Formula	Space group	System	Method	Result
Fe3Pt4Ni2 (001) surface	C2/m, no. 12	7.6 Å film	PBEsol+DMFT	maximum PM-phase persistent d-shell moment 2.963 Bohr magnetons; maximum equal-time d-shell moment 3.066 Bohr magnetons
Pd2AuIn	P4/mmm, no. 123	-	PBEsol+DMFT	maximum PM-phase persistent d-shell moment 0.000 Bohr magnetons; maximum equal-time d-shell moment 0.667 Bohr magnetons
FeCoPd4 (110) surface	P4/mmm, no. 123	7.6 Å film	PBEsol+DMFT	maximum PM-phase persistent d-shell moment 3.063 Bohr magnetons; maximum equal-time d-shell moment 3.159 Bohr magnetons
CoPtF6	P-31c, no. 163	-	PBEsol+DMFT	maximum PM-phase persistent d-shell moment 2.897 Bohr magnetons; maximum equal-time d-shell moment 2.917 Bohr magnetons
Fe2PtPdNi4	P4/mmm, no. 123	neutral vacancy on the Pt sublattice (V_Pt), 32-atom cell	PBEsol+DMFT	maximum PM-phase persistent d-shell moment 2.756 Bohr magnetons; maximum equal-time d-shell moment 2.916 Bohr magnetons
FeAl	Pm-3m	Ti substituting for Al, 1 in 16	PBEsol+DMFT	maximum PM-phase persistent d-shell moment 0.642 Bohr magnetons; maximum equal-time d-shell moment 1.749 Bohr magnetons
Mn23C6	Fm-3m	-	PBEsol+DMFT	maximum PM-phase persistent d-shell moment 1.084 Bohr magnetons; maximum equal-time d-shell moment 2.297 Bohr magnetons
V2W	P-3m1, no. 164	-	PBEsol+DMFT	maximum PM-phase persistent d-shell moment 0.266 Bohr magnetons; maximum equal-time d-shell moment 1.864 Bohr magnetons; effective mass enhancement 1.265
BaNb4O6	P4/mmm, no. 123	-	PBEsol+DMFT	maximum PM-phase persistent d-shell moment 0.149 Bohr magnetons; maximum equal-time d-shell moment 1.545 Bohr magnetons; effective mass enhancement 1.142
MgTi2Nb	P4/mmm, no. 123	Hf dopant on a Ti site (Hf_Ti), 1 in 16	PBEsol+DMFT	maximum PM-phase persistent d-shell moment 0.244 Bohr magnetons; maximum equal-time d-shell moment 1.766 Bohr magnetons
ZrFe	Pm-3m, no. 221	-	PBEsol+DMFT	maximum PM-phase persistent d-shell moment 0.305 Bohr magnetons; maximum equal-time d-shell moment 1.711 Bohr magnetons
Heusler MnRu2Sb	-	Fe dopant on a Mn site (Fe_Mn), 1 in 8	PBEsol+DMFT	maximum PM-phase persistent d-shell moment 3.728 Bohr magnetons; maximum equal-time d-shell moment 3.855 Bohr magnetons
L12 Ni3In	-	-	PBEsol+DMFT	maximum PM-phase persistent d-shell moment 0.192 Bohr magnetons; maximum equal-time d-shell moment 0.998 Bohr magnetons; effective mass enhancement 1.852
CoPt	-	(001) film, about 7 Å thick, with Pd for the outermost Pt	PBEsol+DMFT	maximum PM-phase persistent d-shell moment 1.519 Bohr magnetons; maximum equal-time d-shell moment 1.857 Bohr magnetons; effective mass enhancement 4.082
CuAl2-type iron digermanide	-	Na dopant on a Ge site (Na_Ge), 1 in 16	PBEsol+DMFT	maximum PM-phase persistent d-shell moment 1.130 Bohr magnetons; maximum equal-time d-shell moment 1.986 Bohr magnetons
NbTe2 (niobium(IV) telluride)	P-6m2, no. 187	sheet, 1 layer	PBEsol+DMFT	maximum PM-phase persistent d-shell moment 0.350 Bohr magnetons; maximum equal-time d-shell moment 1.761 Bohr magnetons; effective mass enhancement 1.249
BaCoSO	P21/m, no. 11	-	PBEsol+DMFT	maximum PM-phase persistent d-shell moment 2.812 Bohr magnetons; maximum equal-time d-shell moment 2.850 Bohr magnetons
TiCo2Cu	P4/mmm	neutral Co-on-Ti antisite, 32-atom cell	PBEsol+DMFT	maximum PM-phase persistent d-shell moment 1.494 Bohr magnetons; maximum equal-time d-shell moment 1.831 Bohr magnetons
Hf3TiCr2Ir2	I4mm	-	PBEsol+DMFT	maximum PM-phase persistent d-shell moment 0.842 Bohr magnetons; maximum equal-time d-shell moment 2.156 Bohr magnetons; effective mass enhancement 1.526
Fe2PtNi	R-3m	(11-20) surface, 3.9 Å film	PBEsol+DMFT	maximum PM-phase persistent d-shell moment 2.788 Bohr magnetons; maximum equal-time d-shell moment 2.933 Bohr magnetons
NbMoS3Se	P1, no. 1	-	PBEsol+DMFT	maximum PM-phase persistent d-shell moment 0.159 Bohr magnetons; maximum equal-time d-shell moment 1.760 Bohr magnetons
Fe2RhAu	P4/mmm, no. 123	-	PBEsol+DMFT	maximum PM-phase persistent d-shell moment 2.678 Bohr magnetons; maximum equal-time d-shell moment 2.863 Bohr magnetons
CrPt4	I4/m, no. 87	-	PBEsol+DMFT	maximum PM-phase persistent d-shell moment 3.429 Bohr magnetons; maximum equal-time d-shell moment 3.701 Bohr magnetons
Ni5AlSe2	-	sheet	PBEsol+DMFT	maximum PM-phase persistent d-shell moment 0.059 Bohr magnetons; maximum equal-time d-shell moment 0.977 Bohr magnetons
CuZnOS (11-20) surface	P3m1, no. 156	5.0 Å film	PBEsol+DMFT	maximum PM-phase persistent d-shell moment 0.080 Bohr magnetons; maximum equal-time d-shell moment 0.580 Bohr magnetons; effective mass enhancement 1.067
Co7Ni2 (0001) surface	P-31m, no. 162	12.0 Å film	PBEsol+DMFT	maximum PM-phase persistent d-shell moment 1.137 Bohr magnetons; maximum equal-time d-shell moment 1.727 Bohr magnetons; effective mass enhancement 2.662
IrCoGa2	Fm-3m, no. 225	Pd dopant on an Ir site (Pd_Ir), 1 in 8	PBEsol+DMFT	maximum PM-phase persistent d-shell moment 0.392 Bohr magnetons; maximum equal-time d-shell moment 1.417 Bohr magnetons
K2MnGeF6	R-3	(10-10) surface, 3.5 Å film	PBEsol+DMFT	maximum PM-phase persistent d-shell moment 4.874 Bohr magnetons; maximum equal-time d-shell moment 4.887 Bohr magnetons
L21 TiMn2Al	-	neutral Mn-on-Ti antisite defect (Mn_Ti), 32-atom cell	PBEsol+DMFT	maximum PM-phase persistent d-shell moment 2.668 Bohr magnetons; maximum equal-time d-shell moment 3.057 Bohr magnetons
Fe5PtPdNi3 (010) surface	Amm2, no. 38	3.6 Å film	PBEsol+DMFT	maximum PM-phase persistent d-shell moment 2.805 Bohr magnetons; maximum equal-time d-shell moment 2.931 Bohr magnetons
FeCo2Ni2	I4mm, no. 107	-	PBEsol+DMFT	maximum PM-phase persistent d-shell moment 2.110 Bohr magnetons; maximum equal-time d-shell moment 2.548 Bohr magnetons
V2Pt9Au	P4/mmm, no. 123	-	PBEsol+DMFT	maximum PM-phase persistent d-shell moment 0.859 Bohr magnetons; maximum equal-time d-shell moment 2.022 Bohr magnetons